According to r2SCANh, bismuth pyrotitanate in Ima2 has a static dielectric constant ε0 of 68. As measured, Bi2Ti2O7 (Fd-3m) has a static permittivity of 104.